DFT results

1. Pb6S4SeTe in Cm, No. 8, neutral Pb monovacancy (next to 5 S), 36-atom supercell: r²SCAN+rVV10 mean outward relaxation of the nearest neighbours around the defect 0.176 Å, displacement d_max of the most displaced host atom 0.330 Å
2. Al2Ru4TaTi in P4/mmm, No. 123, neutral Al monovacancy (site 2 of 2), 32-atom supercell: r2SCAN mean outward relaxation of the nearest neighbours around the defect 0.016 Å, displacement d_max of the most displaced host atom 0.035 Å
3. Ba2F2BrI in P4mm, No. 99, neutral Br antisite on the I site, 24-atom supercell: HSE06 mean outward relaxation of the nearest neighbours around the defect -0.013 Å, displacement d_max of the most displaced host atom 0.044 Å
4. CsAuTeSe2 in C2/c, neutral Te vacancy, 30-atom cell: r2SCAN mean outward relaxation of the nearest neighbours around the defect -0.809 Å, displacement d_max of the most displaced host atom 0.868 Å
5. FeRhNi6 in P-6m2, neutral Ni vacancy (site 1 of 2), 24-atom cell: r2SCAN mean outward relaxation of the nearest neighbours around the defect -0.025 Å, displacement d_max of the most displaced host atom 0.093 Å
6. Al4GaB3N8 in Cm, No. 8, neutral Al monovacancy (site 3 of 4), 48-atom supercell: r2SCAN mean outward relaxation of the nearest neighbours around the defect 0.129 Å, displacement d_max of the most displaced host atom 0.149 Å
7. SnGe7SeTe7 in P1, No. 1, neutral Se antisite on the Te site (site 6 of 7), 32-atom supercell: PBEsol mean outward relaxation of the nearest neighbours around the defect -0.076 Å, displacement d_max of the most displaced host atom 0.135 Å
8. Cd5S3Se2 in Imm2, No. 44, neutral Se monovacancy, 30-atom supercell: HSE06 mean outward relaxation of the nearest neighbours around the defect -0.304 Å, displacement d_max of the most displaced host atom 0.609 Å